Computed values

Ce-doped monoclinic Hf0.5Zr0.5O2 (P21/c) with 6.25% of cation sites substituted (clamped to the polar phase's (001) plane at +1% biaxial strain, in its own lowest orientation, one quasi-random Hf15Zr15Ce2O64 cell) was studied in r2SCAN (remark: not checked against measurements), where its energy relative to the polar Pca21 film equals -36.2 meV per formula unit.
Within a collision-limit estimate on PBE0-D3(BJ), the gas-phase reaction BCl2(NiPr2) → BCl2 + NiPr2 (remark: not checked against measurements) is found to have a log10 of an upper bound on the high-pressure rate constant in s⁻¹ (200 °C) of -33.6, a log10 of an upper bound on the high-pressure rate constant in s⁻¹ (300 °C) of -24.1 and a log10 of an upper bound on the high-pressure rate constant in s⁻¹ (400 °C) of -17.5.
the reaction Mo((CH3)3CN)2(N(CH3)2)2* → Mo((CH3)3CN)2(CH3NCH2)(N(CH3)2)* + H* on Si-terminated tetragonal MoSi2(112) was studied in harmonic transition-state theory on r²SCAN+rVV10//rev-vdW-DF2 (remark: the same calculation in rev-vdW-DF2 missed its lab check on barriers; the surface itself rearranges; the barrier may be far too high, as the path may not begin at the reactant's lowest pose), where its log10 of the forward rate constant in s⁻¹ (200 °C) equals -3.3, its log10 of the forward rate constant in s⁻¹ (300 °C) equals -0.8, its log10 of the forward rate constant in s⁻¹ (400 °C) equals 1.0, its log10 of the backward rate constant in s⁻¹ (300 °C, per site at unit coverages) equals -1.9 and its log10 of the reaction probability per collision from the gas (300 °C) equals 0.0.
Within rev-vdW-DF2, the reaction Ir(EtCp)* → Ir* + (EtCp)* on Si-terminated IrSi(011) (axes b < a < c) (remark: this method missed its lab check; DFT didn't follow the whole path) is found to have an activation barrier from the adsorbed reactant of 2.70 eV.
Within optB88-vdW//rev-vdW-DF2, the reaction Ru(CH2CHCHCH2)(PhEt)* → Ru(CH2CHCHCH)(PhEt)* + H* on Ru(0001) precovered with 7.5 NH per nm² (1.59 nm² cell, PhEt: ethylbenzene) (remark: the same calculation in rev-vdW-DF2 missed its lab check on clean surfaces' barriers) is found to have an activation barrier from the adsorbed reactant of 0.71 eV, an energy of the transition state relative to the gas-phase reactant of -0.33 eV and an energy of the transition state less that on the clean surface, both relative to the gas of 2.27 eV.
gaseous Te(OMe) (name: methoxotellurium) was studied in CCSD(T)//ωB97X-D3(BJ) (remark: not checked against measurements), where its vertical ionization energy equals 8.39 eV, its adiabatic ionization energy equals 8.31 eV, its vertical electron affinity equals 1.71 eV, its adiabatic electron affinity equals 1.89 eV and its anion vertical detachment energy equals 1.93 eV.
A Ga atom (bonded to 4 O; 3.44 Å from the defect) at interstitial H (charge +1; as a hydroxyl; nearest metals Zn at 2.6 Å, Zn at 2.6 Å, Zn at 2.7 Å, In at 2.9 Å and Ga at 3.1 Å) in amorphous InGaZnO4 generated with a cooling rate of 270 K/ps was studied in LAK on r²SCAN geometries (remark: such values missed their lab check; a learned potential made the glass), where its quadrupole coupling C_Q of ⁷¹Ga equals 30.0 MHz.
The (V_O–Sn_Hf) defect complex in monoclinic hafnium(IV) oxide in P2_1/c (charge -1, spin 1/2, on the O site with 3 Hf at a mean 2.08 Å, about C1 symmetry, nucleus: O with 2 Hf at 2.00 to 2.09 Å and 1 Sn at 2.12 Å, 2.12 Å from the atom with the most spin) was studied in HSE06, where its isotropic ¹⁷O hyperfine coupling a equals -36.0 MHz, its axial ¹⁷O hyperfine coupling b (A∥ = a + 2b) equals -5.26 MHz, its quadrupole coupling eQVzz/h of ¹⁷O equals -2.10 MHz, its field-gradient asymmetry η equals 0.56, its net spin on the atom (in its Voronoi cell) equals 0.039 electrons and its net s spin on the atom (in its PAW sphere) equals 0.004 electrons.
Within scalar-relativistic MP2, an isolated pair of neutral K and W atoms (lowest electronic state found, relative to the separate atoms) (remark: not checked against measurements; lacks spin-orbit coupling, which matters here) is found to have an interaction energy (1 Å apart) of 142.1 eV, an interaction energy (1.1 Å apart) of 91.95 eV, an interaction energy (1.2 Å apart) of 60.73 eV, an interaction energy (1.3 Å apart) of 40.51 eV, an interaction energy (1.4 Å apart) of 27.26 eV and an interaction energy (1.5 Å apart) of 18.28 eV.
scission of a ring bond in cyclo[C(CHC)CHCHCHCH]*, yielding CHCHCHCHCCHC*, on Rh(111) was studied in r²SCAN+rVV10//rev-vdW-DF2 (remark: the same calculation in rev-vdW-DF2 missed its lab check; the slab's lower magnetic state isn't used), where its activation barrier from the adsorbed reactant equals 1.18 eV.
Within ωB97M-V/SMD//B3LYP-D4, the wet-etch step in which HF and H3O⁺ in water jointly break the Hf-O bond of the HfO2 cluster model Hf(OH)3-OHf(OH)3 (3 further explicit waters, etchant at 1 mol/L, its parts already together, a path on which the metal first binds the new group) (remark: this method missed its lab check; the metal has fewer neighbors than in many solids, so may react far more easily than its film; the metal may hold too few waters; ωB97M-V's barriers on metals are below measured ones; forms with a further bridge, which can be much lower, were left out) is found to have a Gibbs energy barrier at 25 °C (largest rise from the reactants or any minimum reached first) of 67.5 kJ/mol and a log10 of the Eyring rate per bond in s⁻¹ (25 °C, 1 mol/L of preassociated etchant) of 1.0.
Within r²SCAN+rVV10, TiCl4 on clean amorphous Al2O3 (coverage 0.90 per nm², intact) (remark: one small patch, and a learned potential made the glass; at best metastable, as a reacted form is lower in r2SCAN+rVV10) is found to have a deformation energy of the surface of 1.97 eV, a deformation energy of the adsorbate of 2.70 eV, an interaction energy of the deformed adsorbate and surface of -7.17 eV, a nonlocal dispersion term of the adsorption energy of -0.42 eV, a zero-point energy change on adsorption of 0.04 eV and a highest harmonic wavenumber of the adsorbate of 577 cm-1.
Within HSE06, CaF2-type platinum dialuminide (remark: not checked against measurements) is found to have a product ρλ of resistivity and mean free path (constant mean free path) of 8.13 ×10⁻¹⁶ Ω m².
Within PBEsol, the band of the umbrella of GeH3 bonded to Si (one mode per cell) at the reacting site after the step GeH4(g) → GeH3* + H* (at the two atoms of one dimer (bare Si and bare Si)) on clean Si0.5Ge0.5(001)-2×1 (2.5 nm² cell) (remark: the product may have lower forms) is found to have a harmonic wavenumber of 737 cm-1.
An In atom (in CH3In; bonded to C, and to 4 W of the surface) of reacted InMe3 (split into CH3In (on W) and 2 × CH3 (on W)) on uncovered (110) face of tungsten (coverage 0.88 per nm²) was studied in r²SCAN ΔSCF on r²SCAN+rVV10 geometries (remark: not checked against measurements; other products may be lower), where its core-level In 3d5/2 binding-energy shift (relative to In bonded to 3 C in gaseous InMe3, after adding the adsorbate-free surface's work function) equals -2.15 eV, its initial-state part of the In 3d5/2 shift (relative to In bonded to 3 C in gaseous InMe3, after adding the adsorbate-free surface's work function) equals 1.17 eV and its final-state (screening) part of the In 3d5/2 shift (relative to In bonded to 3 C in gaseous InMe3, after adding the adsorbate-free surface's work function) equals -3.32 eV.
The (N_O–In_Zn) defect complex in wurtzite zinc monoxide (charge 0, atom: Zn with 1 N at 1.93 Å and 3 O at 1.99 to 2.00 Å, 1.9 Å from the defect) was studied in r²SCAN ΔSCF (remark: such values missed their lab check, which had only other elements), where its core-level Zn 2p binding-energy shift (relative to the perfect crystal) equals -0.43 eV, its initial-state part of the Zn 2p shift (relative to the perfect crystal) equals -0.16 eV and its final-state (screening) part of the Zn 2p shift (relative to the perfect crystal) equals -0.27 eV.